- Mg3Zn3SnO8 (C2/m): DFT-r2SCAN energy of formation -2.12 eV/atom
- AgBO2 (I-42d): DFT-HSE06 (remark: doubtful: it includes the strain energy of another functional's geometry) energy of formation -1.50 eV/atom
- NaPtPO4 (I4/mcm): DFT-r2SCAN energy of formation -1.72 eV/atom
- PbCl4 (I-42m): DFT-r2SCAN (remark: doubtful: it includes the strain energy of another functional's geometry) energy of formation -0.81 eV/atom
- Al6PAs2Sb3 (P3m1): DFT-r2SCAN energy of formation -0.41 eV/atom
- NbRhCo3Ni (R3m): DFT-PBEsol energy of formation -0.18 eV/atom
- Sr2ZnAl (R3m): vdW-DF2 energy of formation -0.27 eV/atom
- Hf3S2Se3Te (Cm): HSE06+D3(BJ) energy of formation -1.36 eV/atom
- Hg2Cd2SeTe3 (Amm2): MS2 (remark: doubtful: it includes the strain energy of another functional's geometry) energy of formation -0.29 eV/atom
- Cd4HgZnTe6 (P3m1): MACE-MPA-0 (machine-learned potential) energy of formation -0.43 eV/atom
- KAuF6 (R-3m): PET-MAD-S 1.6 (machine-learned potential) energy of formation -1.69 eV/atom
- Cs2RbInF4 (P2/m): DFT-r2SCAN energy of formation -2.54 eV/atom
- BaCu2HfSe4 (I222): PET-OMAD-S (machine-learned potential) energy of formation -0.95 eV/atom
- Cu2CdGeSe2Te2 (Fmm2): PET-OMat-S (machine-learned potential) energy of formation -0.25 eV/atom
- SrPd4Ag (F-43m): GAM energy of formation -0.26 eV/atom
- K2Mg2PAs (P4mm): DFT-PBEsol energy of formation -0.67 eV/atom
- Ga4AlN2Sb3 (R3m): PET-MAD-S 1.6 (machine-learned potential) energy of formation 0.09 eV/atom
- SrHgF4 (P4/nmm), 2 + 2 superlattice: DFT-PBEsol energy of formation -2.69 eV/atom
- Sr2ThLi2S5 (C2/m): MACE-MPA-0 (machine-learned potential) energy of formation -1.87 eV/atom
- alpha-cristobalite-like CO2: TM energy of formation -0.87 eV/atom
- Fe4Cu5 (I4/mmm): rVV10 (remark: doubtful: it includes the strain energy of another functional's geometry) energy of formation 0.16 eV/atom
- HfNi3Zn4 (I4/mmm): MACE-MPA-0 (machine-learned potential) energy of formation -0.09 eV/atom
- MgSi2 (R-3m): DFT-PBEsol energy of formation 0.00 eV/atom
- Li2CdCl2Br2 (Cmmm): MS1 energy of formation -1.45 eV/atom